Compound & Case & Method & Remark & Bader effective charge of hafnium in the ground state [e] & Final-state Bader charge of Hf, including the core-hole charge [e] \\
\hline
a-HfO$_2$ with OH coverage of 6.7 nm⁻² & surface Hf atom (bonded to 6 O, and to N of the adsorbate; 3.2 Å below the adsorbate-free surface's top heavy atom) beside intact adsorbed SiH2(NMe2)2, coverage 0.84 per nm² & r²SCAN on r²SCAN+rVV10 geometries & one small patch, and a learned potential made the glass & 2.62 & 2.75 \\